Computed values

When the (10-10) surface of Co2AlPb2 in P-3m1 (6.9 Å film) is calculated with LDA, the specific surface energy is 1.69 J/m².